At the DFT-PBEsol level, Fe2IrCo2NiGa2 in P-4m2, #115 shows a D(E) averaged from about 0.2 eV below to about 0.2 eV above EF of 0.573 states/eV per atom, a spin polarization near the Fermi level of -41.34 %, a modulus of rigidity (Hill average) of 77.91 GPa, a Young's modulus (Voigt–Reuss–Hill average) of 208.5 GPa, an elastic stiffness c11 of 307.3 GPa and an elastic stiffness c12 of 125.8 GPa.